When the (42-63) twin boundary in WC-type MoP is calculated with LAK + Landauer transport (remark: the same calculation in r2SCAN missed its lab check on pure metals' clean boundaries), the specific resistance is 2.77 fΩ m², the mean electron reflection probability is 63.5 % and the Landauer conductance per area is 0.2292 ×10¹⁵ S/m².

We ran r2SCAN+rVV10 on the reaction Ge2H6(g) → Ge2H5* + H* (dissociative adsorption) at neighbouring atoms of two dimers in one row (bare Ge and bare Ge) on clean Ge(001)-(2×1) (2.56 nm² supercell) and found that its zero-point correction to the activation barrier (from the adsorbed state) is -0.07 eV, its zero-point correction to the transition-state energy (relative to the separated reactants) is -0.07 eV, its zero-point correction to the adsorption energy before reaction is 0.00 eV and its zero-point correction to the reaction energy (from the separated reactants to the product) is 0.00 eV.

When polar orthorhombic (Pca21) Hf0.5Zr0.5O2 ((001) film at 0% biaxial strain, one quasi-random Hf16Zr16O64 cell) is calculated with GGA-PBEsol (remark: not checked against measurements), the mean static permittivity (at fixed strain) is 24.2, the static permittivity normal to the film (at fixed strain) is 24.6, the mean optical permittivity is 5.33, the static permittivity along the long axis a (at fixed strain) is 21.3, the static permittivity along b (at fixed strain) is 26.8 and the static permittivity along the polar axis c (at fixed strain) is 24.6.

We ran ωB97X-D3(BJ) on the pre-reaction complex for the gas-phase abstraction reaction TaCl5 + CH3 → TaCl4 + CH3Cl (spin-1/2 state) and found that its entropy at 298 K and 1 bar relative to the separated reactants is -124.9 J/(mol K), its Ta-C distance (additional bond between the two reactants) is 2.82 Å, its Ta-C Mayer bond order (additional bond between the two reactants) is 0.36, its total Hirshfeld charge on the first reactant's atoms is -0.12 e and its net spin population on the first reactant's atoms is 0.22.

When the reaction H(g) + Cl* → HCl(g) (abstraction by a radical) at a surface Si atom at a step's edge on stepped 4H-SiC(000-1) surface with bilayer steps, H-terminated except at the reaction site (adjacent Si-H group, surface supercell of 2.62 nm²) is calculated with ωB97M-V//r2SCAN+rVV10 with a CCSD(T) cluster correction (remark: not checked against measurements), the adsorption energy before reaction (negative if bound) is 0.00 eV, the reaction energy (from the separated reactants to the separated products) is 0.35 eV, the reaction energy (from the separated reactants to the adsorbed products, before desorption) is 0.17 eV and the desorption energy of the gaseous product is 0.18 eV.

When the reaction O-H* + HfCl4 → O-HfCl3* + HCl at a full inhibitor layer of (dimethylamino)trimethylsilane (bound by SiMe3(NMe2) + H* → SiC3H9* + C2H7N; 2.7 per nm²) on amorphous WO3 with 4.1 OH per nm² (a model of tungsten's native oxide) (1.46 nm² cell, gas at 10 Pa) is calculated with transition-state theory on ωB97M-V//r2SCAN+rVV10 (remark: not checked against measurements; from a constrained structure, not a true saddle; one patch of a glass that a learned potential made; the true top may be higher; with estimated vibrations), the log10 of the net rate per site in s⁻¹, ignoring competing reactions (150 °C) is -13.7, the log10 of the net rate per site in s⁻¹, ignoring competing reactions (250 °C) is -11.2 and the log10 of the net rate per site in s⁻¹, ignoring competing reactions (350 °C) is -9.6.

When an O atom (bonded to 2 In and 1 Zn; to 2 In, 1 Ga and 1 Zn without the defect; 3.27 Å from the defect) at interstitial H (charge -1; as a hydroxyl; nearest metals Ga at 2.4 Å, Zn at 2.5 Å, Ga at 2.5 Å, Zn at 2.7 Å and Zn at 2.8 Å) in amorphous phase of InGaZnO4 (3 K/ps quench) is calculated with HSE06 on r2SCAN geometries (remark: such values missed their lab check; a learned potential made the glass; it may ionize in a larger cell; metals trap two of the electrons, and in HSE06 such forms are almost never as stable as charge +1; includes a lasting rearrangement of the glass), the quadrupole coupling C_Q of ¹⁷O is 1.88 MHz.

When the gas-phase dissociative ionization e⁻ + SnH3Me → SnH3⁺ + CH3 + 2 e⁻ is calculated with CCSD(T)//ωB97X-D3(BJ) (remark: not checked against measurements), the thermochemical threshold energy at 0 K is 10.54 eV.

We ran a mean-field microkinetic model on RPBE//rev-vdW-DF2 (worse than guessing on published processes) on thermal ALD of Rh on Rh(111) from Rh(EtCp)(CO)2, then chd (doses: 10 Pa for 2 s then 100 Pa for 10 s, with 5 s purges, chd: 1,3-cyclohexadiene) (remark: this model missed its lab check; the model has no sink for the precursor's carbon, so any that stays limits growth; unlimited, CVD-like growth from an endless supply of gas, with solid C favoured; may be a numerical spike) and found that its net Rh growth per cycle (100 °C) is 3.7 atoms/nm².

We ran HSE on the complex formed by the oxygen interstitial and phosphorus substituting for silicon in β-Si3N4 (lowest-energy structure taken separately for each charge) (remark: the supercell may bias an open shell's anisotropy; not checked against measurements) and found that its lowest principal value of the elastic dipole (positive if it expands the crystal) (charge 0) is -9.6 eV, its middle principal value of the elastic dipole (positive if it expands the crystal) (charge 0) is 7.4 eV and its highest principal value of the elastic dipole (positive if it expands the crystal) (charge 0) is 11.2 eV.

We ran RPBE on rescaled r2SCAN geometries on a free-standing 4.01 nm thick (111) film of Al3Sc (space group Pm-3m) (17 atomic layers, 300 K, current along [10-1]) (remark: not checked against measurements) and found that its ballistic conductance per width (Fermi level shifted by -0.2 eV) is 22.4 G₀/nm, its ballistic conductance per width (Fermi level shifted by -0.1 eV) is 21.4 G₀/nm, its ballistic conductance per width (Fermi level shifted by +0.1 eV) is 19.8 G₀/nm and its ballistic conductance per width (Fermi level shifted by +0.2 eV) is 19.8 G₀/nm.

When TaF5 adsorbed on Ru(0001), with a full layer of H in fcc hollows (coverage 0.99 per nm², intact) is calculated with r2SCAN+rVV10 (remark: not checked against measurements; counts from the monomer, though the vapour can be largely dimers), the adsorption energy (negative if bound) is -0.43 eV.

We ran LC-ωPBE-D3(BJ)/SMD//B3LYP-D4 on the aqueous cleavage of the Si-N bond of Si(CH3)2(NH2)-NHSiH3 (a cluster model of SiCN) by water (3 further explicit waters, in pure water, direct path with no adduct) (remark: this method missed its lab check; a lower path may exist; ωB97M-V's Si-N barriers are far below those from measured etch rates) and found that its Gibbs energy barrier at 25 °C (largest rise from the reactants or any minimum reached first) is 116.6 kJ/mol and its log10 of the Eyring rate per bond in s⁻¹ (25 °C, in pure water) is -7.6.

When gaseous GeHEt⁺ (doublet, cation of: ethylhydridogermanium) is calculated with ωB97X-D3(BJ), the zero-point energy is 1.929 eV.

When a Br atom (bonded to Si; one of 2 alike) of gaseous dibromosilane (SiH2Br2) (isolated molecule) is calculated with PBEsol ΔSCF on r2SCAN+rVV10 geometries, the core-level Br 3d5/2 binding energy (from the vacuum level, calibrated to one measured line) is 76.46 eV and the core-level Br 3d5/2 binding-energy shift (relative to Br bonded to H in gaseous HBr) is -0.90 eV.

When the titanium interstitial in diamond cubic Si (charge +1, spin 3/2, about Td symmetry, nucleus: Ti with 10 Si at 2.47 to 2.77 Å, part of the defect and with the most spin) is calculated with PBEsol on HSE06 geometries, the net spin on the atom (in its Voronoi cell) is 1.092 electrons.

When polar orthorhombic HfO2 with Ce substituting for 9.38% of the cations (mechanically free, single Hf29Ce3O64 SQS, monodomain, long axis as 1, polarization as 3, sign of P taken from the fluorite reference) is calculated with DFT-LDA (remark: not checked against measurements), the piezoelectric constant e33 is -1.60 C/m², the piezoelectric constant e31 is -1.15 C/m², the piezoelectric constant e32 is -1.27 C/m², the piezoelectric constant e15 is -0.09 C/m² and the piezoelectric constant e24 is 0.73 C/m².

We ran r2SCAN+rVV10 on the ruthenium interstitial in As2Se3 (space group C2/m) (remark: the guest may have taken a host atom's site) and found that its distance from the Ru atom to its nearest neighbour, Se (charge +3) is 2.48 Å.

We ran rev-vdW-DF2 on Ru2Si3 (space group Pbcn) and found that its energy of a P-4c2 structure above this one is 0.020 eV/atom.

We ran DLPNO-CCSD(T)/CBS//B3LYP-D4 plus ωB97M-V/SMD solvation on the H3O⁺-assisted cleavage of the Si-O bond in the HSQ model cluster SiH(OH)2-OSiH3 by aqueous HF (reactants plus 3 explicit H2O, preformed etchant complex conc. 1 M, associative mechanism) (remark: this method missed its lab check) and found that its Gibbs energy of the reactant complex relative to the separated reactants (25 °C) is 31.5 kJ/mol, its Gibbs energy of the first transition state relative to the separated reactants (Si-F forms and H transfer, 25 °C) is 64.4 kJ/mol, its Gibbs energy of the first intermediate relative to the separated reactants (adduct, 25 °C) is 47.0 kJ/mol, its Gibbs energy of the second transition state relative to the separated reactants (H transfer, 25 °C) is 49.0 kJ/mol, its Gibbs energy of the second intermediate relative to the separated reactants (adduct, 25 °C) is 38.1 kJ/mol and its Gibbs energy of the product complex relative to the separated reactants (25 °C) is 8.5 kJ/mol.

When the aqueous cleavage of the Si-N bond of Si(OH)3-NHCH3 (a cluster model of SiCN) by water (helped by H3PO4) (3 further explicit waters, etchant at 1 mol/L, associative path) is calculated with ωB97M-V/C-PCM//B3LYP-D4 (remark: this method missed its lab check; ωB97M-V's Si-N barriers are far below those from measured etch rates), the Gibbs energy barrier at 25 °C (largest rise from the reactants or any minimum reached first, even off the path) is 41.8 kJ/mol and the log10 of the Eyring rate per bond in s⁻¹ (25 °C, 1 mol/L of etchant) is 5.5.

We ran optB88-vdW//rev-vdW-DF2 on N2H4* dissociation to NH2NH* + H* on O/Mo(110) with 10.7 O atoms/nm² (supercell area of 1.12 nm²) (remark: the same calculation in rev-vdW-DF2 missed its lab check on clean surfaces' barriers; the layer has a lower arrangement that the search missed; the barrier may be too high, as the path starts above the reactants' lowest state) and found that its activation barrier from the adsorbed reactant is 1.11 eV and its energy of the transition state less that on the clean surface, both relative to the gas is 0.24 eV.

When an AbA-BcB-CaC-stacked WSe2/MoSe2/WSe2 heterotrilayer (bottom layer first) (stacking listed bottom to top, anions in uppercase, layers strained to a common in-plane lattice constant) is calculated with optB86b-vdW (remark: not checked against measurements), the lattice constant is 3.295 Å, the interlayer binding energy (per interface) is 24.90 meV/Å², the electrostatic potential step (vacuum above minus below) is -102.7 mV and the out-of-plane 2D polarization (positive upward) is -0.909 pC/m.

When an O atom (bonded to 2 In and 2 Zn; 3.50 Å from the defect) at an O vacancy holding one H (charge +1; as H on metal; the missing O was bonded to 4 In; nearest metals In at 2.1 Å, In at 2.2 Å, In at 2.2 Å, In at 2.4 Å and Zn at 3.5 Å) in amorphous In-Zn oxide (In:Zn = 1:1) is calculated with r²SCAN (remark: not checked against measurements; a learned potential made the glass; without the cell's charged background, about 0.2 eV higher per unit of positive charge; with the core hole its sign may differ), the initial-state O 1s binding-energy shift (relative to its element's mean in the defect-free film) is -0.12 eV and the initial-state O 1s binding-energy shift (relative to the same atom without the defect) is 0.13 eV.